Computed values

compound, symmetry, theory, result, expt.
monoclinic lead selenate, -, r2SCAN+rVV10, density 6.57 g/cm^3; decomposition energy (negative if stable) -108 meV/atom; cohesive energy of the solid 3.96 eV atom⁻¹, density = 6.37 g/cm³ (293 K)
ZnSnAsP, Cc, r2SCAN+rVV10, density 5.10 g/cm^3; decomposition energy (negative if stable) 2 meV/atom; cohesive energy of the solid 3.19 eV atom⁻¹, -
Nb₅Ge, Cmmm, r²SCAN, density 8.51 g/cm^3; decomposition energy (negative if stable) 65 meV/atom; D(EF) 0.70 per eV per atom, -
Zr2TiO6, P42/mnm, r2SCAN+rVV10, density 5.05 g/cm^3; decomposition energy (negative if stable) 75 meV/atom; cohesive energy of the solid 7.36 eV atom⁻¹, -
rocksalt strontium telluride, Fm-3m, r2SCAN+rVV10, density 4.83 g/cm^3; decomposition energy (negative if stable) -338 meV/atom; cohesive energy of the solid 4.26 eV atom⁻¹, "density = 4.83 g/cm³ (rock-salt), cohesive energy = 165 kcal/mol, or 3.58 eV per atom"
Nd₃ZnN, Pnma, r²SCAN, density 7.05 g/cm^3; decomposition energy (negative if stable) -34 meV/atom; D(EF) 0.25 per eV per atom, -
Pd₇Au₅, C2/m, r²SCAN, density 14.98 g/cm^3; decomposition energy (negative if stable) 7 meV/atom; cohesive energy of the solid 3.90 eV atom⁻¹; D(EF) 0.93 per eV per atom, -
Ti2TaPt5, P4/mmm, r²SCAN, density 16.80 g/cm^3; decomposition energy (negative if stable) 90 meV/atom; cohesive energy of the solid 6.57 eV atom⁻¹; D(EF) 0.47 per eV per atom, -
C11b Hf₂Cu, -, r²SCAN, density 12.62 g/cm^3; decomposition energy (negative if stable) -41 meV/atom; cohesive energy of the solid 5.74 eV atom⁻¹; D(EF) 0.47 per eV per atom, -
KErBr₄, P2/c, r2SCAN+rVV10, density 4.26 g/cm^3; decomposition energy (negative if stable) 42 meV/atom, -
YTa₃N₆, P2₁/m, r²SCAN, density 10.75 g/cm^3; decomposition energy (negative if stable) 133 meV/atom; cohesive energy of the solid 6.98 eV atom⁻¹, -
CdAlSbS, Pna21, r²SCAN, density 4.52 g/cm^3; decomposition energy (negative if stable) 33 meV/atom; cohesive energy of the solid 3.11 eV atom⁻¹, -